Simulation summary

Compound  System  Method  Remark  Result
Sn(NMe2)4 adsorbed on α-cristobalite SiO2(101) with 4.9 F per nm²  coverage 0.61 per nm², intact  HSE06-D3//r²SCAN+rVV10  not checked against measurements  adsorbate binding energy E<sub>b</sub> (more negative = stronger binding) -0.75 eV
MoF6 adsorbed on Mo(321) precovered with 5.4 CH3 per nm²  1.11 nm² cell  optB88-vdW//rev-vdW-DF2  the same calculation in rev-vdW-DF2 missed its lab check on clean surfaces; it may split as it lands  adsorption energy ΔE<sub>ads</sub> (exothermic negative) -3.60 eV
AlH3(N(CH3)3) adsorbed on Al-terminated γ-TiAl(110) precovered with 3.7 CH3CH(CH3)O per nm²  simulation cell of 1.37 nm² in the surface plane  r²SCAN+rVV10//rev-vdW-DF2  the same calculation in rev-vdW-DF2 missed its lab check on clean surfaces; the layer rearranges into a higher form than its reference, and a lower one may exist; it may split as it lands; the search may have missed a lower arrangement of the layer; the slab's lower magnetic state isn't used  adsorption energy ΔE<sub>ads</sub> (exothermic negative) -0.95 eV; change in adsorption energy relative to the clean surface (positive = weaker binding) 1.21 eV
H<sub>2</sub> on ruthenium(0001) with a Me-amd precoverage of 1.9 per nm²  1.59 nm² cell, Me-amd: N,N'-dimethylacetamidinate  rev-vdW-DF2  this method missed its lab check on clean surfaces  adsorption energy ΔE<sub>ads</sub> (exothermic negative) -0.48 eV